Simulation summary

compound & space group & method & effective mass of electrons [m_e] \\
\hline
CrSn2V3(PO4)6 & P1 & r²SCAN+U & 46.00 \\